HSE06 gives a nitrogen-on-gallium antisite in Al₂GaN₃ (space group Cm, monoclinic) (2a (0, 0, 0)) a transition level above valence band (+2/+1) of 1.04 eV, a transition level below conduction band (+2/+1) of 3.64 eV, a transition level above valence band (+1/0) of 2.19 eV, a transition level below conduction band (+1/0) of 2.50 eV, a transition level above valence band (0/-1) of 2.87 eV and a transition level below conduction band (0/-1) of 1.81 eV.